* PtSe₂F (P1̄, triclinic): HSE06 hybrid DFT calculated band gap Eg 0.7 eV
* Ca3Pd2Au9 (Immm): r2SCAN meta-GGA calculated band gap Eg 0.0 eV
* C9H14AgN5S3 (P63/m): HSE06 hybrid DFT calculated band gap Eg 4.3 eV
* TlSmW₂O₈ (C2/c, monoclinic): GW (G₀W₀@r²SCAN) (remark: 4f levels left out) calculated band gap Eg 5.3 eV
* ScNbSi2O8 (I-4m2): r2SCAN meta-GGA calculated band gap Eg 3.4 eV
* CsLiIrF₆ (P312, trigonal): HSE06 hybrid DFT calculated band gap Eg 2.2 eV
* LaIrGe₂ (Immm, orthorhombic): r2SCAN meta-GGA calculated band gap Eg 0.0 eV
* LiIrF6 (R-3): HSE06 hybrid DFT calculated band gap Eg 1.9 eV